Computed values

When CrSe2 in P-3m1 (-0.75% biaxial strain in the (0001) plane) is calculated with LDA, the mean atomic volume is 18.5 Å^3/atom.